First-principles data

Within BEEF-vdW, P2S3 [P21/c] (remark: doubtful: it relaxed to a cell whose proportions differ from the given one's by over 8%) is found to have a V/N of 26 Å³/atom.
ordered AlAs0.6Sb0.4 [Imm2] was studied in r2SCAN meta-GGA, where its V/N equals 25 Å³/atom.